{"formula": "AgAu4", "sg": "I4/m", "xc": "r2SCAN+rVV10", "shear modulus [GPa]": 27, "Young's modulus [GPa]": 77}
{"formula": "SrNH", "sg": "Pnma", "xc": "r2SCAN+rVV10", "net moment [μB/atom]": 0.00}